Calculated properties

Within r2SCAN+U+rVV10, the (0001) surface of MgMo3F20 [P-3, trigonal] is found to have a semilocal EA of 6.48 eV and an ionization potential (semilocal DFT) of 10.59 eV. V3Pd22In7 [Fmmm, orthorhombic] was studied in r2SCAN, where its energy relative to the most stable decomposition products equals 32 meV per atom and its DOS at the Fermi level equals 0.43 per eV per atom. Within r2SCAN, the (310) surface of Ca2Al6O11 [C2/m, monoclinic] is found to have a specific surface energy of 1.29 J m⁻². Within r2SCAN, the (110) surface of Pt2CuB [Immm, orthorhombic] is found to have a work function φ of 4.82 eV. CuGaSi2P4 [I-42m, tetragonal] was studied in the study of doping limits (r2SCAN, against HSE06's band edges), where its p-type doping limit above the VBM equals 0.23 eV and its n-type doping limit below the CBM equals 0.27 eV. Mg2Zr2N [P-3m1, trigonal] was studied in r2SCAN, where its E_form equals -0.80 eV atom⁻¹. Ni2P [P-62m] was studied in r2SCAN, where its D_calc equals 7.54 g/cm^3, its energy relative to the most stable decomposition products equals 33 meV per atom, its cohesion energy equals 4.72 eV atom⁻¹ and its DOS at the Fermi level equals 0.64 per eV per atom. Experiment gives it a density of 7.33 g/cm³ (hexagonal). NaTi5O4 [P63/mmc, hexagonal] was studied in r2SCAN+rVV10, where its bulk modulus B0 equals 170 GPa. Mg2Sn3O8 [P63mc, hexagonal] was studied in r2SCAN, where its bulk modulus B0 equals 132 GPa. Na4(BH4)3Br [I-42m, tetragonal] was studied in r2SCAN+rVV10, where its average volume per atom equals 10.4 Å^3/atom. Sc2TeSe [R3m, rhombohedral] was studied in r2SCAN+rVV10, where its net magnetic moment μ equals 0.00 μ_B/atom. The (001) surface of Ge2Si [Pmma, orthorhombic] was studied in r2SCAN, where its specific surface energy equals 1.12 J m⁻². Within HSE06, CaNb2Se4 [Pbcm, orthorhombic] is found to have a computed minimum direct band gap of 1.21 eV and a computed fundamental gap including spin–orbit effects of 1.01 eV. Within r2SCAN+rVV10, TiTe2 [P-3c1, trigonal] is found to have a net magnetic moment μ of 0.00 μ_B/atom. Mo2Au2CO2 [R-3m, rhombohedral] was studied in PBEsol, where its average volume per atom equals 12.9 Å^3/atom. Within HSE06, GeSiSb2As2 [P3m1, trigonal] is found to have a computed minimum direct band gap of 0.49 eV and a computed fundamental gap including spin–orbit effects of 0.00 eV.